Compound & System & Method & Remark & Result \\
\hline
C$_{2}$H$_{5}$(a) → C$_{2}$H$_{4}$(a) + H(a) on the Al-terminated (100) face of RuAl & - & optB88-vdW//rev-vdW-DF2 & the same calculation in rev-vdW-DF2 missed its lab check & activation barrier relative to the adsorbed reactant 1.21 eV \\
*SiCl$_{3}$OH → *SiCl$_{3}$ + *OH on the Si-terminated (112) facet of tetragonal-phase MoSi$_{2}$ & - & rev-vdW-DF2 & this method missed its lab check & activation barrier relative to the adsorbed reactant 0.79 eV; apparent activation energy relative to the gas-phase reactant 0.25 eV \\
reaction Ru(EtCp)2* → Ru(EtCp)* + (EtCp)* on Ru(0001) precovered with 5.0 H per nm² & surface cell area 1.59 nm² & RPBE//rev-vdW-DF2 & the search may have missed a lower arrangement of the layer; a lower path, on which other bonds change too, may exist; the path may rise further; only an estimate, as no saddle converged; the reactant is unbound in this method, so this means little & activation barrier relative to the adsorbed reactant 2.05 eV \\
SiCl* dissociation to Cl* + Si* over Si-terminated CoSi$_{2}$(111) & - & optB88-vdW//rev-vdW-DF2 & the same calculation in rev-vdW-DF2 missed its lab check & activation barrier relative to the adsorbed reactant 0.52 eV \\
CHC(a) → C2(a) + H(a) on the Si-terminated (111) face of NiSi$_{2}$ & - & r2SCAN+rVV10//rev-vdW-DF2 & the same calculation in rev-vdW-DF2 missed its lab check & activation barrier relative to the adsorbed reactant 1.29 eV \\
reaction Ir(acac)3* → Ir(CH3C(O)CC(CH3)O)(acac)2* + H* on Ir(111) precovered with 15.5 Si per nm² & 1.61 nm² cell, acac: acetylacetonate & optB88-vdW//rev-vdW-DF2 & the same calculation in rev-vdW-DF2 missed its lab check on clean surfaces' barriers & activation barrier relative to the adsorbed reactant 0.61 eV; apparent activation energy relative to the gas-phase reactant -0.27 eV \\
MoO$_{2}$(C$_{2}$H$_{5}$)F(a) → MoO$_{2}$F(a) + C$_{2}$H$_{5}$(a) on the molybdenum (110) surface & - & r2SCAN+rVV10//rev-vdW-DF2 & the same calculation in rev-vdW-DF2 missed its lab check & activation barrier relative to the adsorbed reactant 0.36 eV \\
cleavage of one N atom from adsorbed CH$_{3}$NC(CH$_{3}$)N to form CH$_{3}$CNCH$_{3}$* and N* on the Sc/Si termination of ScSi(010) (axes chosen so that c < a < b) & - & rev-vdW-DF2 & this method missed its lab check; the program warned about an electronic state & activation barrier relative to the adsorbed reactant 1.04 eV \\
reaction Ta((CH3)3CNH)(NH3)* → Ta((CH3)3CNH2)(NH2)* on N-terminated ε-TaN(10-11) & - & rev-vdW-DF2 & this method missed its lab check & activation barrier relative to the adsorbed reactant 1.04 eV \\
the reaction CH3C(O)2CHC(CH3)O* → acac* + O* on Rh(211) & acac: acetylacetonate & r2SCAN+rVV10//rev-vdW-DF2 & the same calculation in rev-vdW-DF2 missed its lab check; the slab's lower magnetic state isn't used & activation barrier relative to the adsorbed reactant 0.56 eV \\
the reaction SiCl2I2* → SiCl2I* + I* on Co/Si-terminated CoSi(100) & - & RPBE//rev-vdW-DF2 & an adsorbed state has a lower form, perhaps behind a barrier & activation barrier relative to the adsorbed reactant 0.14 eV \\
Ni(PF$_{3}$)$_{4}$* → Ni(PF$_{3}$)$_{3}$* + PF$_{3}$* on Al/Ni-terminated NiAl(110) & - & RPBE//rev-vdW-DF2 & the reactant is unbound in this method, so this means little & activation barrier relative to the adsorbed reactant 1.47 eV \\
the reaction CH3* → CH2* + H* on Al-terminated θ-CuAl2(001) & - & r2SCAN+rVV10//rev-vdW-DF2 & the same calculation in rev-vdW-DF2 missed its lab check & activation barrier relative to the adsorbed reactant 1.42 eV \\
reaction Ru(Me-amd)* → Ru* + Me-amd* on Ru/Si-terminated CsCl-type RuSi(110) & Me-amd: N,N'-dimethylacetamidinate & optB88-vdW//rev-vdW-DF2 & the same calculation in rev-vdW-DF2 missed its lab check & activation barrier relative to the adsorbed reactant 0.66 eV \\
transfer of one hydrogen atom from adsorbed Mo(NH$_{2}$)(OH) to the Mo/N-terminated β-Mo$_{2}$N(001) surface to leave adsorbed Mo(NH)(OH) & - & rev-vdW-DF2 & this method missed its lab check; the program warned about an electronic state & activation barrier relative to the adsorbed reactant 1.11 eV \\
COH(a) → CO(a) + H(a) on the Al-terminated (110) face of Al$_{3}$Ti & - & rev-vdW-DF2 & this method missed its lab check & activation barrier relative to the adsorbed reactant 0.68 eV \\
the reaction AlClF2* → AlClF* + F* on Al/Ir-terminated IrAl(110) & - & RPBE//rev-vdW-DF2 & - & activation barrier relative to the adsorbed reactant 0.71 eV; apparent activation energy relative to the gas-phase reactant -0.77 eV \\
MoOBr$_{3}$(a) → MoBr$_{3}$(a) + O(a) on the Si-terminated (110) face of Mo$_{3}$Si & - & r2SCAN+rVV10//rev-vdW-DF2 & the same calculation in rev-vdW-DF2 missed its lab check & activation barrier relative to the adsorbed reactant 0.87 eV \\
Rh(CH$_{2}$CHCH$_{2}$)$_{2}$(ads) → Rh(CH$_{2}$CHCH$_{2}$)(CH$_{2}$CHCH)(ads) + H(ads) on RhAl(110) with mixed Al/Rh termination & - & RPBE//rev-vdW-DF2 & - & activation barrier relative to the adsorbed reactant 0.36 eV \\
HCO(ads) → CO(ads) + H(ads) on CoAl(110) with mixed Al/Co termination & - & optB88-vdW//rev-vdW-DF2 & the same calculation in rev-vdW-DF2 missed its lab check; the saddle is mainly another motion than the bond's breaking & activation barrier relative to the adsorbed reactant 0.62 eV \\
the reaction H2* → 2 H* on Si-terminated TaSi2(10-12) & - & optB88-vdW//rev-vdW-DF2 & the same calculation in rev-vdW-DF2 missed its lab check; DFT didn't follow the whole path & activation barrier relative to the adsorbed reactant 0.60 eV; apparent activation energy relative to the gas-phase reactant 0.53 eV \\
Rh(CH$_{2}$CHCH$_{2}$)* ⟶ Rh(CH$_{2}$CCH$_{2}$)* + H* at the Si-terminated (011) facet of RhSi (MnP structure type, lattice constants b < a < c) & - & r2SCAN+rVV10//rev-vdW-DF2 & the same calculation in rev-vdW-DF2 missed its lab check; the barrier may be too low, as DFT didn't follow the whole path & activation barrier relative to the adsorbed reactant 1.61 eV \\
the reaction TiI4* → TiI3* + I* on Si-terminated TiSi(210) (axes b < c < a) & - & RPBE//rev-vdW-DF2 & - & activation barrier relative to the adsorbed reactant 0.02 eV; apparent activation energy relative to the gas-phase reactant -1.03 eV \\
reaction W(CH3C(CH2)(CH3)N)((CH3)3CN)* → W((CH3)3CN)* + CH3C(CH2)(CH3)N* on Si-terminated tetragonal WSi2(112) & - & optB88-vdW//rev-vdW-DF2 & the same calculation in rev-vdW-DF2 missed its lab check; the saddle has no imaginary mode on a rigid slab & activation barrier relative to the adsorbed reactant 1.69 eV \\